Simulation summary

| formula | symmetry | system | method | remark | result |
|---|---|---|---|---|---|
| gas-phase dissociative ionization e⁻ + PCl2(NHtBu) → PCl2⁺ + NHtBu + 2 e⁻ | - | - | PBE0-D3(BJ)//ωB97X-D3(BJ) | not checked against measurements | thermochemical onset at 0 K 11.88 eV |
| ζ-Nb<sub>2</sub>O<sub>5</sub> | - | phosphorus on the oxygen site (P<sub>O</sub>), occupying the 4e lattice site, which has 2 niobium nearest neighbours at 1.93 Å on average, grown to best favour this defect, with phosphorus and oxygen chemical potentials of -1 eV and -3.19 eV measured from their elemental values | r2SCAN with HSE06 band edges | a lower state may be missing; an unsure finite-size correction; not checked against measurements | E<sub>form</sub> at the VBM (q = +7) -18.54 eV; defect formation energy at mid-gap -4.32 eV |
| a-SiO<sub>2</sub> (4.1 OH/nm²) | - | reaction O-[C3H9Si]* + MoO2Cl2 → O-MoOCl2(O[C3H9Si])* at a full inhibitor layer of (dimethylamino)trimethylsilane (bound by SiMe3(NMe2) + H* → SiC3H9* + C2H7N; 2.8 per nm²), supercell area of 1.45 nm² | HSE06-D3(BJ)//r2SCAN+rVV10 | not checked against measurements; an unconfirmed saddle; one patch of a glass that a learned potential made; the slab has a lower form | transition-state energy referenced to the reactants at infinite separation 1.00 eV; energy barrier with respect to the adsorbed state 1.59 eV |
| gaseous n-C3F7I | - | name: heptafluoro-1-iodopropane | ωB97X-D3(BJ) | - | ZPE 1.066 eV |
| CoSi(100) slab with one As atom substituted at the Co site 0.1 Å below its Co/Si-terminated surface | - | - | RPBE on rescaled rev-vdW-DF2 geometries | the same calculation in rev-vdW-DF2 missed its lab check on pure metals; the clean slab may be magnetic; metastable, as the impurity lies lower away from the site | energy to replace one cobalt atom with arsenic, referred to gaseous AsH<sub>3</sub> less 3/2 H<sub>2</sub> and to ferromagnetic solid cobalt 0.05 eV |
| CaCu<sub>2</sub>Ge<sub>2</sub> | I4/mmm, No. 139 | monocrystalline, zero surface specularity, mean over crystallographic orientations | PBEsol + a Boltzmann size-effect model | not checked against measurements; its bulk resistivity comes from a calculation that missed its lab check | resistivity at 295 K for a film thickness of 5 nm 22.1 uOhm cm; resistivity at 295 K for a film thickness of 10 nm 16.4 uOhm cm; resistivity at 295 K for a film thickness of 20 nm 13.3 uOhm cm; resistivity at 295 K for a film thickness of 50 nm 11.4 uOhm cm |
| amorphous oxide with a metal composition of In:Ga:Zn = 2:1:3 | - | H atom (neighbours Zn at 1.61 Å (which has 3 O), Zn at 1.86 Å (4 O), Zn at 2.12 Å (4 O); nearest O at 2.37 and 2.40 Å) at interstitial H (charge -1; as H on metal; nearest metals Zn at 1.6 Å, Zn at 1.9 Å, Zn at 2.1 Å, Zn at 2.3 Å and Zn at 3.0 Å) | LAK on r2SCAN geometries | such values missed their lab check, which had only other elements; a learned potential made the glass; usually not the lowest form at this charge | ²H quadrupolar coupling constant (C_Q) 0.051 MHz; quadrupolar asymmetry 0.45 |
| the aqueous cleavage of the Ge-H bond of GeF3-H by HF | - | 3 further explicit waters, etchant at 1 mol/L, associative path | DLPNO-CCSD(T)/CBS//B3LYP-D4 plus ωB97M-V/SMD solvation | this method missed its lab check; ωB97M-V's barriers for Ge and SiGe are far above those from measured etch rates | ΔG‡(25 °C, largest rise from reactants or any earlier minimum) 109.1 kJ/mol; common logarithm of the transition-state theory (TST) rate per bond per second in 1 molar etchant at 25 °C -6.3 |
| non-crystalline InGaZnO<sub>4</sub> | - | In atom (bonded to 5 O; 3.71 Å from the defect) at interstitial H (charge -1; as H on metal; nearest metals Zn at 1.6 Å, Zn at 1.7 Å, Ga at 2.5 Å, Ga at 2.8 Å and In at 3.5 Å) | LAK on r2SCAN geometries | such values missed their lab check, which had only other elements; a learned potential made the glass; usually not the lowest form at this charge; includes a lasting rearrangement of the glass | ¹¹⁵In quadrupolar coupling constant C_Q 184 MHz |
| Pca2₁ HfO<sub>2</sub> with Y on 12.5% and Nb on 12.5% of the cation sites | - | zero stress, single Hf<sub>24</sub>Y<sub>4</sub>Nb<sub>4</sub>O<sub>64</sub> SQS cell, homogeneous polarization switching with polar and spacer layers interchanged | DFT-LDA | not checked against measurements | end-point energy difference of the switching path (final minus initial) at fixed dopant arrangement -4.9 meV per formula unit; P<sub>sp</sub> (half the switching charge along c) 56.1 μC/cm2 |
| NH<sub>3</sub>-assisted hydrolysis of the Si–F bond in Si(OH)<sub>3</sub>-F in aqueous solution | - | 3 extra explicit H2O, [etchant] = 1 M, associative pathway | r2SCAN-D4/SMD//B3LYP-D4 | this method missed its lab check | ΔG<sub>RC</sub> relative to isolated reactants (T = 25 °C) 2.9 kJ/mol; Gibbs energy of activation Δ‡G for TS1 measured from the isolated reactants (formation of the Si-O bond, 25 °C) 31.1 kJ/mol; ΔG of the first intermediate (adduct) vs. separated reactants at 25 °C 14.3 kJ/mol; ΔG of TS2 vs. separated reactants (H transfer, 25 °C) 19.8 kJ/mol; G<sub>rel</sub> of intermediate 2 (adduct, 25 °C, reference: reactants at infinite separation) 6.2 kJ/mol; free energy at 25 °C of the third activated complex (cleavage of the Si-F bond) with the separated reactants taken as zero 24.9 kJ/mol |
| monoclinic P21/c ZrO<sub>2</sub> with 9.38% cation-site Co doping and 4.69% of O sites vacant for charge compensation | - | fully relaxed Zr<sub>29</sub>Co<sub>3</sub>O<sub>61</sub> supercell, one special quasi-random structure | r2SCAN+rVV10 | not checked against measurements | bulk modulus (Voigt–Reuss–Hill average) 182 GPa; modulus of rigidity (Hill average) 80 GPa |
| ScPdGa | Pnma, No. 62 | crystal structure from r2SCAN, cell edges b, a, c in order of increasing length | PBEsol + Boltzmann transport with a constant mean free path | the same calculation in r2SCAN missed its lab check; a component's sign depends on the scattering that is assumed; so anisotropic that a polycrystal's value can lie far from the mean | low-field ordinary Hall constant at 295 K for a field applied along the a direction (positive if hole-like) 3.49 ×10⁻¹⁰ m³/C; ordinary R<sub>H</sub> at 295 K (H ∥ b, low-field limit, negative if electron-like) -0.182 ×10⁻¹⁰ m³/C; initial slope dρ_H/dB of the ordinary Hall resistivity at 295 K for B ∥ c (negative if electron-like) -0.717 ×10⁻¹⁰ m³/C; 295 K ordinary Hall coeff. (low field, avg. over directions, − for electrons, + for holes) 0.863 ×10⁻¹⁰ m³/C |
| rutile TiO2 with 2 Ba for Ti and 2 O vacancies in 8 formula units | - | lowest arrangement found, stress-free, space group C2, the ideal rutile cell's axes a ≤ b | r2SCAN+rVV10 | not checked against measurements; the rutile cell is probably only metastable; the rutile cell is partly reconstructed; functionals give different space groups; undoped rutile TiO2 comes out much too soft; the structure is a saddle, not a minimum; includes local shifts around the defects | average polar displacement of Ti along a 0.000 angstrom; mean polar displacement Δ_Ti along b 0.000 angstrom; polar displacement parallel to c averaged over titanium sites 0.100 angstrom; P<sub>ionic</sub> from formal oxidation states 10.6 μC/cm2 |
| interstitial W inside the layer in free-standing monolayer WSSe (Janus 2H) | - | - | hybrid DFT (HSE06) | the same atoms are lower as another defect; not checked against measurements | binding energy of the free neutral atom to the sheet (positive if bound) 1.60 eV |
| B + Cs system (two neutral atoms in free space) | - | lowest state found, head-on (180° c.m. scattering), c.m. energies | scalar-relativistic Hartree-Fock | not checked against measurements | minimum internuclear distance at a collision energy of 3000 eV 0.2605 angstrom |
| gas-phase PFBr fragmenting into PBr and atomic fluorine | - | - | B2GP-PLYP-D3(BJ)//ωB97X-D3(BJ) | not checked against measurements | bond dissociation energy at 0 K 4.72 eV |
| amorphous In-Ga-Zn oxide (In:Ga:Zn = 1:3:6) | - | O atom (bonded to 1 In, 1 Ga and 1 Zn; 3.15 Å from the defect) at interstitial H (charge -1; as H on metal; nearest metals Zn at 1.7 Å, In at 1.8 Å, In at 2.7 Å, Zn at 3.3 Å and In at 3.4 Å) | HSE06 on r2SCAN geometries | such values missed their lab check; a learned potential made the glass; usually not the lowest form at this charge | ¹⁷O C_Q 6.16 MHz |
| gas-phase oxygen atom transfer reaction MoO<sub>2</sub>Br<sub>2</sub> + CO → MoOBr<sub>2</sub> + CO<sub>2</sub> | - | - | CCSD(T)//ωB97X-D3(BJ) | the same calculation in ωB97M-V missed its lab check on transition metals' reaction enthalpies | enthalpy change from reactants to products at 298 K 69.0 kJ/mol |
| wurtzite GaN | P6<sub>3</sub>mc, No. 186 | complex of calcium on the gallium site and phosphorus on the nitrogen site (Ca<sub>Ga</sub>–P<sub>N</sub>), q = +1, point group C1 | DFT (r2SCAN) | - | P–N bond length at the defect 1.819 angstrom; total spin moment m<sub>spin</sub> 0 Bohr magnetons |
| elementary step Ti(CH<sub>3</sub>)(NH)Cl<sub>3</sub>* → Ti(CH<sub>3</sub>)Cl<sub>3</sub>* + NH* on TiN(100) with mixed N/Ti termination | - | - | harmonic transition-state theory on optB88-vdW//rev-vdW-DF2 | the same calculation in rev-vdW-DF2 missed its lab check on barriers; the barrier may be too low, as DFT didn't follow the whole path | log10 of the rate constant of the forward reaction in s⁻¹ at 200 °C -8.8; log10 of the rate constant of the forward reaction in s⁻¹ at 300 °C -5.1; log10 of the rate constant of the forward reaction in s⁻¹ at 400 °C -2.6; common logarithm of the rate constant of the back reaction in s⁻¹ per site, at 300 °C and unit coverages -0.5 |
| amorphous oxide with a metal composition of In:Ga:Zn = 1:1:2 | - | O atom (bonded to 4 Zn at 1.93 to 2.11 Å), non-defective cell, melt-quench realization 1 | LAK on r2SCAN geometries | such values missed their lab check; a learned potential made the glass | ¹⁷O C_Q 2.04 MHz |
| bcc Mo Σ17 (1 -5 5)/(-7 -1 1) asymmetric grain boundary (61.9°) with interstitial O | - | site ranked 51 of 60 by stability with a machine-learned interatomic potential (1 = most stable), 0.71 solute atoms/nm² | RPBE | not checked against measurements | solute energy relative to that at its most favourable site in bulk Mo (negative values indicate a segregation tendency) -0.81 eV |
| glassy Si<sub>4</sub>O<sub>5</sub>N<sub>2</sub> | - | reaction Si-O + HF → Si-F + H-O of one molecule with one Si-O bond, pre-reactive complex for attack on Si with 3 O and 1 N neighbours, at one 1.64 Å bond chosen for a low-lying transition state, the departing O joined to 2 Si at 125° to the bond | r2SCAN+rVV10 | a learned potential made the glass | distance between the attacked Si and the leaving O 1.68 angstrom; Si(attacked)–F(molecule) distance 2.10 angstrom; distance between the attacking molecule's fluorine and the transferring hydrogen 1.01 angstrom; O···H distance (leaving atom to transferred atom) 2.26 angstrom |